Simulation summary

Formula, Functional, Remark, d_max(Al-H) within the adsorbate [angstrom]
AlH2Cp adsorbed on Al-terminated Ni2Al3(10-11), rev-vdW-DF2, "an adsorbate's ring lies on the surface, and has nearly left its metal", 1.74